DFT results

Q: What does PBE0 give for Zn substituting for Al (site 1 of 2) in ScInAl2O6 [R3] (1 in 8)?
A: The calculated widest gap near the Fermi level is 4.740 eV, the calculated gap between filled and empty levels is 0.000 eV, the net spin moment of the cell is 1 μB and the largest spin moment on one atom is 0.114 μB.

Q: What does DFT (PBEsol) give for a (10-11) slab of Ca2P [R-3m] (3.5 Å thick layer)?
A: The density of states within about 0.2 eV of the Fermi level is 0.755 states/eV per atom.

Task: estimate the DFT (PBEsol) result for the (11-20) surface of GdY2N3 [P-3m1] (6.9 Å film).
Answer: ionization potential 2.6 eV

Q: What does DFT (LDA) give for a (0001) slab of MnCo2 [P-3m1] (17.6 Å thick layer) (remark: doubtful)?
A: The surface energy is 2.8 J/m².